Computed values

GeBi2S2Te2 (space group Imm2, orthorhombic) | HSE06 | calculated band gap 0.0 eV
AlYLu2O6 (space group R32) | HSE06@PBE | calculated Eg (direct) 4.973 eV
LuSc2AlN4 (space group I-4m2, tetragonal) | r2SCAN | orientationally averaged effective hole mass (harmonic average) 0.334 m₀
FeCo2Pt (space group Pmm2), +2.4% uniaxial strain along [010], other dimensions held | PET-OMat-S (machine-learned potential) | strain energy per atom 6.819 meV atom⁻¹ | tension-positive uniaxial stress 7.100 GPa